First-principles data

## a-InGaZnO<sub>4</sub> obtained at a quenching rate of 3 K ps⁻¹, Ga atom (bonded to 4 O; 3.98 Å from the defect) at an O vacancy (charge 0; the missing O was bonded to 3 In; nearest metals In at 1.9 Å, In at 2.0 Å, In at 2.1 Å, Zn at 2.9 Å and Ga at 3.4 Å)
HSE06 on r²SCAN geometries results
remark: such values missed their lab check; a learned potential made the glass; the sign means little, as η is near 1
⁷¹Ga quadrupole coupling constant (C_Q): 16.0 MHz